An In atom (neighbours O at 2.13, 2.22, 2.25, 2.27 and 2.36 Å; H at 1.91 Å; nearest metal Ga at 3.17 Å; 1.91 Å from the defect) at an O vacancy holding one H (charge +1; as H on metal; the missing O was bonded to 3 In and 1 Ga; nearest metals In at 2.1 Å, Ga at 2.2 Å, In at 2.3 Å, In at 2.7 Å and Zn at 3.0 Å) in a-InGaZnO (In:Ga:Zn = 4:1:1) was studied in HSE06 ΔSCF on r2SCAN geometries (remark: not checked against measurements; a learned potential made the glass; without the cell's charged background, about 0.2 eV higher per unit of positive charge), where its In 3d chemical shift in binding energy, referenced to the average of all In sites in the defect-free film equals 0.52 eV.
the (411) twin boundary in rutile TiO2 was studied in DFT (r2SCAN) (remark: may depend on the cell's size; a lower structure may exist; the boundary is a wide layer), where its largest interstitial void radius, measured to the nearest nucleus equals 2.29 Å.
Within harmonic transition-state theory on RPBE//rev-vdW-DF2, the reaction Rh(acac)(CO)2* → Rh(acac)(CO)* + CO* on Rh(111) precovered with 5.1 O per nm² (1.57 nm² cell, acac: acetylacetonate) (remark: may be too fast, as any rise to the separated fragments isn't counted; the reactant is unbound in this method, so this means little) is found to have a log10(kf/s⁻¹) at 200 °C of 8.2, a log10(kf/s⁻¹) at 300 °C of 9.1 and a log10(kf/s⁻¹) at 400 °C of 9.7.
LaCu2 [P6/mmm, no. 191] (after r2SCAN structural relaxation) was studied in r2SCAN + SOC + Boltzmann transport with a constant mean free path (remark: not checked against measurements), where its three-axis average of the transverse orbital MR at a field-mean free path product of 100 T nm equals 0.88 %, its three-axis average of the transverse orbital MR at a field-mean free path product of 1000 T nm equals 33 %, its ordinary (orbital) longitudinal magnetoresistance averaged over three axes at a field–mean-free-path product of 100 T nm equals 0.38 % and its ordinary (orbital) longitudinal magnetoresistance averaged over three axes at a field–mean-free-path product of 1000 T nm equals 10 %.
Within rev-vdW-DF2//r2SCAN+rVV10, the reaction Co* + 3 CO(g) → Co(CO)3(g) at the added Co atom (originally bonded to 3 Co) on Co(0001) slab with an adatom (A = 1.31 nm² per surface cell) (remark: not checked against measurements) is found to have a ΔE_rxn per atom removed (overall reaction) of -1.72 eV.
F/AlN(0001) (top Al atoms 3/4 OH, 1/4 H2O) (adsorbate surface density 1.00 × 10¹⁸ m⁻²) was studied in RPBE-D3//r2SCAN+rVV10 (remark: not checked against measurements; the slab has an unscreened polarization field; the surface is metastable, as it has a lower form; a bond of the surface opens), where its E_ads (negative for stable adsorption) equals -1.68 eV and its E_ads (vs. ½ F2) equals -0.70 eV.
Within PBEsol on HSE06 geometries, an oxygen–silicon divacancy (Vac(O)–Vac(Si)) in Si2N2O [Cmc2_1, no. 36] (charge 0, spin 1, about C1 symmetry, nucleus: Si with 1 O at 1.62 Å and 3 N at 1.70 to 1.74 Å, 3.4 Å from the atom with the most spin) (remark: the ground state is unsure) is found to have a Voronoi spin population of the atom of 0.004 electrons.
TaBr5(a) → TaBr4(a) + Br(a) on the Al-terminated (110) face of Al3Ta was studied in rev-vdW-DF2 (remark: this method puts whole depositions too far uphill), where its energy change of the surface reaction, each species adsorbed on its own equals -1.20 eV.
The band of the Si-O stretch of OH bonded to Si (mixed with the motion of the slab's own bonds; bend of OH bonded to Si; the higher in wavenumber of 2 such; one mode per cell) at the reacting site before the step O-MoCl4* + H2O → O-MoCl3(OH)* + HCl (earlier: MoCl5 binds at O-H and loses Cl as HCl) on α-cristobalite SiO2(101) surface with 4.9 single silanol groups per nm² (A_cell = 1.6 nm²) was studied in rev-vdW-DF2 (remark: such values missed their lab check in r2SCAN+rVV10), where its ω_harm equals 941 cm^-1.
Within DFT (r2SCAN), an O atom (bonded to 1 Ga and 3 Zn; 3.56 Å from the defect) at an O vacancy (charge +2; the missing O was bonded to 1 Ga and 3 Zn; nearest metals Zn at 1.8 Å, Zn at 2.3 Å, Zn at 2.3 Å, Ga at 2.3 Å and Ga at 3.2 Å) in a-InGaZnO (In:Ga:Zn = 1:1:4) (remark: not checked against measurements; a learned potential made the glass; includes a lasting rearrangement of the glass; without the cell's charged background, about 0.2 eV higher per unit of positive charge; with the core hole its sign may differ) is found to have an initial-state O 1s binding energy relative to the average for oxygen in the defect-free film of 0.15 eV and an initial-state O 1s core-level binding energy shift relative to the same atom in the defect-free structure of -0.13 eV.
An N atom (in C8H24N4Ta; bonded to 2 C and Ta; N-C 1.44 to 1.46 Å, N-Ta 2.05 Å) of reacted Ta(NMe2)5 (split into C8H24N4Ta (on Ru) and C2H6N (on Ru)) on bare Ru(0001) surface (adsorbed at a surface density of 0.99 × 10¹⁴ per cm²) was studied in r2SCAN+rVV10 (remark: other products may be lower), where its height above the topmost non-hydrogen atom of the adsorbate-free surface equals 3.1 Å.
An O atom (bonded to 1 In, 1 Ga and 2 Zn at 1.88 to 2.41 Å) in a-InGaZnO (In:Ga:Zn = 4:2:3) (quenched structure 2, no defects) was studied in HSE06 on r2SCAN geometries (remark: such values missed their lab check; a learned potential made the glass), where its nuclear quadrupole coupling constant C_Q of ¹⁷O equals 2.64 MHz.